{"formula": "V₂Y₂Si₃O₁₂", "sg": "I4₁/acd", "case": "ion: Cu, by: interstitial, directions: 1", "xc": "r²SCAN+U+rVV10 (on a learned potential's structures, which DFT didn't relax again where its forces were small, with any size correction from that potential's own relaxations)", "remark": "here with no correction for the supercell's size", "lowest energy barrier for long-range migration of interstitial Cu [eV]": 4.06}
{"formula": "La₃MoO₇ (lanthanum molybdenum oxide)", "sg": "P2₁2₁2₁", "xc": "r²SCAN+U (on a learned potential's structures, which DFT didn't relax again where its forces were small, with any size correction from that potential's own relaxations)", "lowest energy barrier for long-range migration of interstitial Cu [eV]": 1.45}
{"formula": "LuGaO₃ (lutetium gallium oxide)", "sg": "R3̄", "case": "ion: Cu, by: interstitial, directions: 1", "xc": "r²SCAN (on a learned potential's structures, which DFT didn't relax again where its forces were small, with any size correction from that potential's own relaxations)", "lowest energy barrier for long-range migration of interstitial Cu [eV]": 1.35}
{"formula": "calcium ferrite-type CaAl2O4", "sg": "Pnma", "case": "ion: Cu, by: interstitial, directions: 1", "xc": "r²SCAN (on a learned potential's structures, which DFT didn't relax again where its forces were small, with any size correction from that potential's own relaxations)", "lowest energy barrier for long-range migration of interstitial Cu [eV]": 0.26}
{"formula": "Sr₂Al₂O₅ (strontium aluminum oxide)", "sg": "Ima2", "xc": "r²SCAN (on a learned potential's structures, which DFT didn't relax again where its forces were small, with any size correction from that potential's own relaxations)", "lowest energy barrier for long-range migration of interstitial Cu [eV]": 1.12}
{"formula": "MgSr₂GeO₅", "sg": "Ima2", "case": "ion: Cu, by: interstitial, directions: 1", "xc": "r²SCAN (on a learned potential's structures, which DFT didn't relax again where its forces were small, with any size correction from that potential's own relaxations)", "remark": "here with no correction for the supercell's size", "lowest energy barrier for long-range migration of interstitial Cu [eV]": 0.45}
{"formula": "Al₂Mn₃Si₃O₁₂", "sg": "Ia3̄d", "case": "ion: Cu, by: interstitial, directions: 1", "xc": "r²SCAN+U (on a learned potential's structures, which DFT didn't relax again where its forces were small, with any size correction from that potential's own relaxations)", "lowest energy barrier for long-range migration of interstitial Cu [eV]": 1.00}
{"formula": "Ca3MgO4", "sg": "I-43m", "case": "ion: Cu, by: interstitial, directions: 1", "xc": "r²SCAN (on a learned potential's structures, which DFT didn't relax again where its forces were small, with any size correction from that potential's own relaxations)", "remark": "here with no correction for the supercell's size", "lowest energy barrier for long-range migration of interstitial Cu [eV]": 1.69}